With DFT (r2SCAN), we obtain for MnNiSi in P-62m, #189 an absolute value of the nuclear quadrupole coupling constant of nickel of 0.831 MHz and a highest nuclear quadrupole resonance frequency of nickel of 0.468 MHz.